{"compound": "MgCdSe2", "space_group": "I41/amd", "method": "vdW-DF2", "maximum zone-centre phonon frequency ω_max of the modelled cell [cm⁻¹]": 192.7}
{"compound": "Ag₂Lu₃YO₄", "space_group": "Amm2", "method": "MACE-MPA-0 (machine-learned potential)", "maximum zone-centre phonon frequency ω_max of the modelled cell [cm⁻¹]": 543.9, "mixing energy relative to Y₂AgO₂ and Lu₂AgO₂ in the I4/mmm structure [meV atom⁻¹]": 1.283}